Calculated properties

V3Mo5 (space group P4/mmm) by OFR2 → volume 14.5 A^3/atom
YSc2Ga2N5 (space group R-3m, rhombohedral) by DFT-PBEsol → volume 11.1 A^3/atom
Ge2Si (space group Fm-3m, cubic) by r2SCAN+rVV10 → volume 19.2 A^3/atom
Ba3In2As3P (space group C2, monoclinic), at 4 gigapascals by DFT-r2SCAN → volume 29.5 A^3/atom
NbMo5Ir2 (space group P-4m2, tetragonal) by MACE-MPA-0 (machine-learned potential) → volume 15.6 A^3/atom
Sr3CaS4 (space group Pm-3m, cubic) by rev-vdW-DF2 → volume 26.6 A^3/atom
Zn2HfO4 (space group C2/m, monoclinic), under biaxial strain of +0.5% in the (010) plane by DFT-r2SCAN → volume 12.8 A^3/atom
Ir2CuZn5 (space group I4/mmm, tetragonal) by DFT-r2SCAN → volume 13.3 A^3/atom